Computed values

At the Boltzmann equation in PET-MAD, on a structure that the potential relaxed and DFT didn't level, HgZnSn2Sb4 (I-4, #82) (temperature: 300) (remark: without scattering by electrons) shows a BTE-calculated LTC along the b axis at 300 K using a machine-learning force field (MLFF) of 3.43 W/(m·K) and a lattice thermal conductivity κL in the c direction at 300 K from the phonon BTE with a machine learning interatomic potential of 3.16 W/(m·K).